1. kesterite-type ZnAg2GeSe4: MS0 atomic volume 24.8 Å³ per atom